First-principles data

With PBEsol, we obtain for trigonal ordered Ga0.5Al0.5BN2 (No. 156) (+0.75% biaxial strain in the (0001) plane) an a-axis lattice constant of 2.877 Å, a lattice constant c of 18.91 Å, a mass per unit volume of 4.272 g/cm³, an average nearest-neighbor distance of 1.677 Å, a shortest B–neighbor distance in the first coordination shell of 1.512 Å and a maximum distance from B to its first-shell neighbors of 1.744 Å.
Calculations on trigonal Sn2CdSeTe2 (No. 156) (on the lattice of Sn2GeSeTe2) with PBEsol (remark: doubtful) yield a density of states N(E) averaged over approximately E_F ± 0.2 eV of 0.104 states/eV per atom.